{"formula": "the gas-phase oxidative addition Cu(acac) + N2H4 → Cu(acac)(NH2)2", "case": "acac: acetylacetonate", "xc": "PW6B95-D3(BJ)//ωB97X-D3(BJ)", "remark": "the same calculation in ωB97M-V missed its lab check on activation energies; spin-contaminated", "activation enthalpy at 298 K (from separated reactants, singlet path) [kJ/mol]": 37.3}
{"formula": "the gas-phase oxidative addition Mo(CH2CHCHCH2)2 + HI → MoH(CH2CHCHCH2)2I", "xc": "r2SCAN-D4//ωB97X-D3(BJ)", "remark": "the same calculation in ωB97M-V missed its lab check on activation energies", "activation enthalpy at 298 K (from separated reactants, triplet path) [kJ/mol]": -2.3}
{"formula": "gas-phase protolysis Rh(C2H4)2Cp + HBr → Rh(C₂H₄)₂Br + CpH", "xc": "r2SCAN-D4//ωB97X-D3(BJ)", "remark": "the same calculation in ωB97M-V missed its lab check on activation energies; the saddle lies below the separated products", "activation enthalpy at 298 K (from separated reactants, singlet path) [kJ/mol]": 58.8}
{"formula": "ligand redistribution HfH₂Cl₂(g) + SiH₄(g) → HfH₃Cl(g) + SiH₃Cl(g)", "xc": "PW6B95-D3(BJ)//ωB97X-D3(BJ)", "remark": "not checked against measurements; the saddle lies below the separated products", "activation enthalpy at 298 K (from separated reactants, singlet path) [kJ/mol]": 94.4}
{"formula": "ligand redistribution Ga(CH₃)₃(g) + BBr₃(g) → Ga(CH₃)₂Br(g) + BBr₂CH₃(g)", "xc": "PW6B95-D3(BJ)//ωB97X-D3(BJ)", "remark": "not checked against measurements", "activation enthalpy at 298 K (from separated reactants, singlet path) [kJ/mol]": 16.6}
{"formula": "the gas-phase abstraction Ni(EtCp)2 + F → Ni(cyclo[C(CHCH3)CHCHCHCH])(EtCp) + HF", "xc": "ωB97M-V//ωB97X-D3(BJ)", "remark": "this method missed its lab check on activation energies", "activation enthalpy at 298 K (from separated reactants, doublet path) [kJ/mol]": -159.6}
{"formula": "gas-phase conversion of Al(CH₃)₂F to Al(CH₃)F₂ via protonolysis by HF with release of CH₄", "xc": "r2SCAN-D4//ωB97X-D3(BJ)", "remark": "the same calculation in ωB97M-V missed its lab check on activation energies", "activation enthalpy at 298 K (from separated reactants, singlet path) [kJ/mol]": -40.5}
{"formula": "gas-phase ligand exchange MoH2(EtCp)2 + AlH3 → MoH3(EtCp) + AlH2(EtCp)", "xc": "r2SCAN-D4//ωB97X-D3(BJ)", "remark": "not checked against measurements; the saddle lies below the separated products", "activation enthalpy at 298 K (from separated reactants, triplet path) [kJ/mol]": 72.9}
{"formula": "the gas-phase abstraction Ti(CH3)Cl3 + H → Ti(CH2)Cl3 + H2", "xc": "PBE0-D3(BJ)//ωB97X-D3(BJ)", "remark": "the same calculation in ωB97M-V missed its lab check on activation energies", "activation enthalpy at 298 K (from separated reactants, doublet path) [kJ/mol]": 16.0}
{"formula": "gas-phase abstraction MoH2(EtCp)2 + NH2 → MoH(EtCp)2 + NH3", "xc": "PW6B95-D3(BJ)//ωB97X-D3(BJ)", "remark": "the same calculation in ωB97M-V missed its lab check on activation energies", "activation enthalpy at 298 K (from separated reactants, doublet path) [kJ/mol]": -15.6}
{"formula": "gas-phase conversion of AlH(CH₃)₂ to Al(CH₃)₂(PH₂) via protonolysis by PH₃ with release of H₂", "xc": "ωB97M-V//ωB97X-D3(BJ)", "remark": "this method missed its lab check on activation energies", "activation enthalpy at 298 K (from separated reactants, singlet path) [kJ/mol]": 67.6}
{"formula": "gas-phase addition W((CH3)3CN)2(N(CH3)2)2 + HCl → W((CH3)3CNH)((CH3)3CN)(N(CH3)2)2Cl", "xc": "r2SCAN-D4//ωB97X-D3(BJ)", "remark": "not checked against measurements", "activation enthalpy at 298 K (from separated reactants, singlet path) [kJ/mol]": -50.9}
{"formula": "gas-phase conversion of GaF₃ to Ga(PH₂)F₂ via protonolysis by PH₃ with release of HF", "xc": "ωB97M-V//ωB97X-D3(BJ)", "remark": "this method missed its lab check on activation energies", "activation enthalpy at 298 K (from separated reactants, singlet path) [kJ/mol]": 37.4}
{"formula": "gas-phase abstraction Cu(hfac)(vtms) + OH → Cu(Si(CH2)(CH3)2(CHCH2))(hfac) + H2O", "case": "hfac: hexafluoroacetylacetonate, vtms: vinyltrimethylsilane, SiC5H12", "xc": "ωB97M-V//ωB97X-D3(BJ)", "remark": "this method missed its lab check on activation energies", "activation enthalpy at 298 K (from separated reactants, doublet path) [kJ/mol]": -32.5}
{"formula": "gas-phase conversion of Ga(CH₃O)₂(CH₃) to Ga(CH₃O)₃ via protonolysis by CH₃OH with release of CH₄", "xc": "CCSD(T)//ωB97X-D3(BJ)", "remark": "the same calculation in ωB97M-V missed its lab check on activation energies; its basis overbinds saddles with such heavy atoms, so the barrier is probably too low", "activation enthalpy at 298 K (from separated reactants, singlet path) [kJ/mol]": 66.0}
{"formula": "the gas-phase ligand exchange Mo(CH2CHCH2)4 + SiH2Cl2 → Mo(CH2CHCH2)3Cl + SiH2ClCH2CHCH2", "xc": "ωB97M-V//ωB97X-D3(BJ)", "remark": "not checked against measurements; part of the path wasn't followed, so the barrier may be higher", "activation enthalpy at 298 K (from separated reactants, singlet path) [kJ/mol]": 112.7}
{"formula": "gas-phase conversion of SiH₂Br₂ to SiH₃Br via protonolysis by H₂ with release of HBr", "xc": "PBE0-D3(BJ)//ωB97X-D3(BJ)", "remark": "the same calculation in ωB97M-V missed its lab check on activation energies", "activation enthalpy at 298 K (from separated reactants, singlet path) [kJ/mol]": 188.8}
{"formula": "gas-phase conversion of MoF₅ to Mo(OOH)F₄ via protonolysis by H₂O₂ with release of HF", "xc": "PW6B95-D3(BJ)//ωB97X-D3(BJ)", "remark": "the same calculation in ωB97M-V missed its lab check on activation energies", "activation enthalpy at 298 K (from separated reactants, doublet path) [kJ/mol]": -2.7}
{"formula": "gas-phase conversion of PtClI(CO)₂ to PtI₂(CO)₂ via protonolysis by HI with release of HCl", "xc": "PW6B95-D3(BJ)//ωB97X-D3(BJ)", "remark": "the same calculation in ωB97M-V missed its lab check on activation energies", "activation enthalpy at 298 K (from separated reactants, singlet path) [kJ/mol]": 41.4}
{"formula": "gas-phase conversion of BBr₃ to BBr₂SCH₃ via protonolysis by CH₃SH with release of HBr", "xc": "CCSD(T)//ωB97X-D3(BJ)", "remark": "the same calculation in ωB97M-V missed its lab check on activation energies; its basis overbinds saddles with such heavy atoms, so the barrier is probably too low", "activation enthalpy at 298 K (from separated reactants, singlet path) [kJ/mol]": 47.1}
{"formula": "ligand redistribution SiBr₄(g) + BCl₃(g) → SiBr₃Cl(g) + BBrCl₂(g)", "xc": "CCSD(T)//ωB97X-D3(BJ)", "remark": "not checked against measurements; its basis overbinds saddles with such heavy atoms, so the barrier is probably too low", "activation enthalpy at 298 K (from separated reactants, singlet path) [kJ/mol]": 142.9}
{"formula": "the gas-phase abstraction Co(Me-amd)2 + CH3 → Co(CH3NC(CH2)NCH3)(Me-amd) + CH4", "case": "Me-amd: N,N'-dimethylacetamidinate", "xc": "r2SCAN-D4//ωB97X-D3(BJ)", "remark": "the same calculation in ωB97M-V missed its lab check on activation energies", "activation enthalpy at 298 K (from separated reactants, quintet path) [kJ/mol]": 27.7}
{"formula": "the gas-phase protolysis SiHF2N(CH3)2 + HF → SiF3N(CH3)2 + H2", "xc": "PW6B95-D3(BJ)//ωB97X-D3(BJ)", "remark": "the same calculation in ωB97M-V missed its lab check on activation energies", "activation enthalpy at 298 K (from separated reactants, singlet path) [kJ/mol]": 99.8}
{"formula": "gas-phase conversion of Si(OCH₃)₄ to SiI(OCH₃)₃ via protonolysis by HI with release of CH₃OH", "xc": "r2SCAN-D4//ωB97X-D3(BJ)", "remark": "the same calculation in ωB97M-V missed its lab check on activation energies", "activation enthalpy at 298 K (from separated reactants, singlet path) [kJ/mol]": 72.8}